Y3Cu8Al3 [Immm]; r2SCAN; nearest neighbours (Cu–Al) 2.46 Å; nearest neighbours (Cu–Cu) 2.46 Å; nearest neighbours (Y–Cu) 2.91 Å